Computed values

crystal & system & theory & remark & result \\
\hline
free-standing (110) slab of polar orthorhombic (Pca21) ZrO$_2$ with 8 cation layers & polar axis ∥ c, surface O-to-F exchange (2 F per O) at a coverage of 1 exchanged O per 37 Å² on each face & r2SCAN+rVV10 & not checked against measurements; the k-mesh can miss a band edge & mean electron affinity χ of the two faces, referenced to the bulk conduction band minimum 3.83 eV \\
free-standing (001) slab of polar orthorhombic (Pca21) HfO$_2$ with 6 cation layers & polar c axis, 2 NH$_3$ adsorbed on each surface per 26 Å² cell, surfaces labeled by the as-cut polarization & HSE06 on r2SCAN+rVV10 geometries & not checked against measurements; the lowest empty level may be a vacuum state; the film left that phase as it relaxed, and what it became depends on the search; sensitive to the arrangement of H; the k-mesh can miss a band edge & electron affinity of the positive polar surface 0.59 eV; electron affinity of the negative polar surface 0.57 eV; computed band gap (counting any surface states) 4.41 eV \\
C2/m β-Ga$_2$O$_3$ as a free-standing (100) film of 6 cation layers & 4 HF adsorbed per side per 35 Å², (2×1) surface unit cell, indices of the 12.2 × 3.0 × 5.8 Å bulk cell & r2SCAN+rVV10 & not checked against measurements; some molecules are loosely bound and turn easily; sensitive to the arrangement of H; the k-mesh can miss a band edge & mean electron affinity χ of the two faces, referenced to the bulk conduction band minimum 5.39 eV \\
a free-standing (0001) film of 6 cation layers cut from layered hexagonal (P63/mmc) AlN & indexed on a 3.3 × 3.3 × 4.1 Å cell, bare & r2SCAN+rVV10 & not checked against measurements; the k-mesh can miss a band edge & mean electron affinity χ of the two faces, referenced to the bulk conduction band minimum 0.97 eV \\
free-standing (001) slab of polar orthorhombic (Pca21) Hf$_{0.5}$Zr$_{0.5}$O$_2$ with 8 cation layers & polar c axis, alternating Hf/Zr planes, 1 × (F⁻ added to the positive face, O → F on the negative face) per 26 Å² surface cell & HSE06 on r2SCAN+rVV10 geometries & not checked against measurements; the k-mesh can miss a band edge & electron affinity χ of the positively poled surface, referenced to the bulk conduction band minimum 1.85 eV; E$_{vac}$ − E$_{CBM}$(bulk) at the negative polar face 2.53 eV \\
6-cation-layer rutile (P42/mnm) TiO$_2$(101) slab in vacuum & 2×1 in-plane cell, NH takes the place of 2 of the oxygen atoms per 50 Å² of each surface & r2SCAN+rVV10 & not checked against measurements; sensitive to the arrangement of H; the k-mesh can miss a band edge & mean electron affinity χ of the two faces, referenced to the bulk conduction band minimum 4.39 eV \\